First-principles data

Q: What does HSEsol give for orthorhombic Sn3GaIn2Ag2 in C222, no. 21 (remark: doubtful: it relaxed to a cell whose proportions differ from the given one's by over 8%)?
A: The mean atomic volume is 23 Å3/atom.

Task: estimate the HISS result for Ca2V3O8 in C2/m (-1.5% biaxial strain in the (001) plane).
Answer: calculated band gap Eg 3.7 eV

Q: What does DFT (r2SCAN) give for Pb5SnS3Te3 in P3m1 (-2.4% uniaxial strain along [0001])?
A: The direction-averaged hole mass mh (harmonic mean) is 0.127 m0, the elastic strain energy is 2.515 meV/atom and the longitudinal stress in uniaxial tension (+) or compression (−) is -1.083 GPa.

Q: What does rVV10 give for triclinic C38H40Cl6N6O2S2 in P-1, no. 2 (at 2 GPa)?
A: The lowest ω_opt(Γ) (< 0 if imaginary) is 35.37 cm-1.